crystal & case & theory & remark & q_H from Bader charge analysis, averaged over added H with 1 Ge in the first coordination shell [e] & mean bonded H-Ge interatomic distance, added H attached to 1 Ge [angstrom] \\
\hline
Ge(110) with a full top-site H termination (one H per top Ge atom) after adsorbing 1.5 H per nm² & 1.36 nm² cell & r2SCAN+rVV10 & a rebuilt layer, which a real surface needn't reach & -0.33 & 1.538 \\